Simulation summary

bare Rh(111) slab, surface Rh atom (bonded to 9 Rh, and to O of the adsorbate; 0.1 Å above the adsorbate-free surface's top heavy atom) beside reacted WOCl4 (split into Cl2OW (on Rh) and 2 × Cl (on Rh)), coverage = 1.01/nm2 by r2SCAN ΔSCF on r2SCAN+rVV10 geometries (remark: its lab check passed, but had no case like this; other products may be lower) → EB(Rh 3d5/2) (EF = 0, calibrated to one experimental line) 306.91 eV, Rh 3d5/2 chemical shift referenced to the substrate's own Rh 3d5/2 line -0.31 eV, initial-state contribution to the Rh 3d5/2 core-level shift relative to the substrate peak -0.36 eV, final-state component of the Rh 3d5/2 CLS (referenced to the substrate line) 0.05 eV